Calculated properties

* InGaZnO$_4$ (amorphous, low density, 5.53 g/cm³), O atom (bonded to 2 In and 1 Ga; 3.50 Å from the defect) at interstitial H (charge +1; as a hydroxyl; nearest metals Ga at 2.4 Å, Ga at 2.6 Å, Zn at 2.6 Å, Zn at 2.9 Å and Ga at 3.0 Å): r2SCAN meta-GGA (remark: not checked against measurements; a learned potential made the glass; without the cell's charged background, about 0.2 eV higher per unit of positive charge; with the core hole its sign may differ) initial-state chemical shift of the O 1s binding energy from its mean in the defect-free film 0.58 eV, initial-state ΔBE(O 1s) vs. the same atom without the defect 0.07 eV